formula	space group	system	theory	remark	quadrupole coupling eQVzz/h of ⁶⁹Ga [MHz]	field-gradient asymmetry η	net spin on the atom (in its Voronoi cell) [electrons]	net s spin on the atom (in its PAW sphere) [electrons]	net p spin on the atom (in its PAW sphere) [electrons]	net d spin on the atom (in its PAW sphere) [electrons]
wurtzite GaN	P6<sub>3</sub>mc, no. 186	Ga vacancy adjacent to an interstitial H atom, charge +1, spin 3/2, about Cs symmetry, nucleus: Ga with 4 N at 1.93 to 1.94 Å, 1.94 Å from the atom with the most spin, mean of 2 alike, the lower in isotropic coupling's size of 2 such	HSE06	a state with opposed spins is lower; the ground state is unsure	11.4	0.36	-0.005	-0.006	-0.011	0.010